At the HSE06 hybrid DFT level, a La-for-Mo substitution (LaMo) (site 1 of 2) in δ-MoN (P6_3mc) (1 of 16 replaced) shows a substitution energy of 2.50 eV.
At the LAK level, the (11-20) surface plane of trigonal Cs3Cl2Br (P-3m1) (9.9 Å thin film) shows a CBM depth below vacuum of 1.15 eV.
At the GGA-PBEsol level, the (101) surface plane of tetragonal Ba4Mg3 (I4/mmm) (12.5 Å thin film) shows an electronic density of states near the Fermi level (within about 0.2 eV) of 1.126 states/eV per atom.
At the HISS level, rhombohedral ordered Cd0.75Zn0.25S (R3m) shows a calculated direct band gap of 2.695 eV.
At the HISS level, a W-for-Ge substitution (WGe) in rutile GeO2 (P4_2/mnm) (1 of 16 replaced) shows a calculated energy gap between occupied and unoccupied states of 2.200 eV, a net spin magnetic moment per cell of 2 μ_B and a largest local spin magnetic moment μ_spin of 1.083 μ_B.
At the r2SCAN meta-GGA level, the (100) surface plane of tetragonal EuCuOSe (P4/nmm) (5.9 Å thin film) shows a total magnetic moment per atom of 1.56 Bohr magnetons per atom.
According to r2SCAN+rVV10, tetragonal La2FeGaC (P4/mmm) has an atomic volume of 21.5 Å3/atom.
According to GGA-PBEsol, tetragonal IrPt4Ni5 (P4/mmm) has a total magnetic moment per atom of 0.25 Bohr magnetons per atom.
At the GGA-PBEsol level, trigonal Ti2V5W5 (P3m1) shows an electronic density of states near the Fermi level (within about 0.4 eV) of 1.195 states/eV per atom.
At the rVV10 level, a sheet of GeI2 (R-3m) (3 layers) shows a directionally averaged hole effective mass (harmonic mean) of 1.406 m₀.
According to SevenNet-0 (machine-learned potential), GdYNb2O8 (I-4m2) has a shear modulus (VRH average) of 26.12 GPa, a modulus of elasticity (Hill average) of 73.02 GPa, a largest normal-mode wavenumber at the simulation cell's Brillouin-zone center of 876.3 cm⁻¹, a GdNbO4–YNbO4 mixing energy (I41/amd endmembers as reference) of 0.534 meV/atom, a VRH Poisson's ratio of 0.398 and a polycrystalline longitudinal elastic wave velocity vl of 5.519 km/s.
According to PBEsol+D3(BJ), the (11-20) surface plane of 2H-Au (8.6 Å thin film) (remark: doubtful: the k-mesh, or the interpolation on it, may be too coarse) has a workfunction of 5.10 eV. As measured, Au (phase not stated) has a work function of 5.1 eV (typical value, very clean surface).